## Ti2TaB4 [Imm2], (112) face
r²SCAN results
surface energy σ: 3.24 J/m2